First-principles data

Calculations on the gas-phase protolysis TaCp(CO)4 + HBr → TaBr(CO)4 + CpH with PBE0-D3(BJ)//ωB97X-D3(BJ) (remark: the same calculation in ωB97M-V missed its lab check on transition metals' reaction enthalpies) yield a 298 K reaction enthalpy of 84.7 kJ/mol.